DFT results

Ag at the Σ3 (111)[1-10] symmetric tilt grain boundary in bcc W (substituting for W, 2.87 solute atoms per nm²) was studied in r²SCAN, where its minimum Ag-W internuclear distance equals 2.89 angstrom, its Bader charge of the Ag solute equals -0.44 e and its increase in normal expansion over the pure, solute-free grain boundary equals -0.03 angstrom.